According to r²SCAN, CrRu (Pmma, #51) has an atomic volume of 13.2 A^3/atom.

At the r2SCAN+rVV10 level, ThCu5Sb3 (Cmcm, #63) shows an E_f of -0.17 eV atom⁻¹.

According to r²SCAN, Y3ScSi3 (R3c, #161) has an atomic volume of 23.1 A^3/atom.

According to r2SCAN+U, Fe3Sc2GaO9 (P-3c1, #165) has a largest atomic magnetic moment of 3.80 μ_B, a μ0M of 0.00 T and a min(E_non-FM) − EFM of -207 meV per magnetic atom.

At the r²SCAN level, Ba2SrWO6 (Fm-3m, #225) shows an atomic volume of 16.0 A^3/atom.

At the r²SCAN level, GaAlO3 (R-3) shows a Debye sound velocity of 5.43 km s⁻¹, a fastest elastic wave speed in any crystal direction of 9.32 km s⁻¹, a minimum sound velocity over all directions of 4.22 km s⁻¹, a Zac (polycrystalline) of 46.9 MRayl and a κ_min (Cahill, 300 K) of 1.63 W m-1 K-1.

According to r2SCAN+rVV10, Ir2WTe6 (P-1, #2) has an E_f of -0.20 eV atom⁻¹.

According to r²SCAN, Zr3Si2 (P4/mbm, #127) has a total magnetic moment per atom of 0.00 μ_B/atom.

According to r²SCAN, InGe2As (I-42d, #122) has a density ρ of 5.33 g/cm^3, an energy above the lowest-energy combination of other phases of 227 meV atom⁻¹, a crystal binding energy relative to isolated atoms of 3.23 eV atom⁻¹ and a total density of states (TDOS) at EF of 0.00 per eV per atom.

According to r²SCAN, Ti2MnFeRuCu (P4/nmm, #129) has an E_f of -0.33 eV atom⁻¹.

According to r²SCAN, HfPdAuAl (F-43m, #216) (spin-paired calculation) has a shear modulus μ of 17.4 GPa and a tensile modulus of 50.3 GPa.

According to r²SCAN, BaRuI6 (P-1, #2) has a largest atomic magnetic moment of 0.76 μ_B, a μ0M of 0.00 T and a min(E_non-FM) − EFM of -10 meV per magnetic atom.

At the the RPA on formation and cohesion (on r2SCAN's orbitals) level, YNiSi (P-6m2, #187) shows a RPA energy of formation ΔEf of -0.78 eV atom⁻¹ and an E_coh (RPA) of 5.11 eV atom⁻¹.

According to r²SCAN, WRe (Fd-3m) has a total magnetic moment per atom of 0.00 μ_B/atom.

At the r2SCAN+rVV10 level, InRhO2(OH)2 (Pm, #6) shows a density ρ of 6.52 g/cm^3, an energy above the lowest-energy combination of other phases of 36 meV atom⁻¹ and a crystal binding energy relative to isolated atoms of 4.38 eV atom⁻¹.

According to r²SCAN, the (11-22) surface of YPtAl (P-6m2) (remark: perhaps lowered by a distortion) has a specific surface energy of 1.27 J/m².